Computed values

Calculations on Ba2MoO4 [#139] with GGA-PBEsol yield a density of states N(E) averaged over approximately EF ± 0.2 eV of 0.402 states/eV per atom.
Calculations on the (110) facet of RhZnSb [#216] (8.6 Å film) with MVS yield a density of states N(E) averaged over approximately EF ± 0.2 eV of 0.549 states/eV per atom.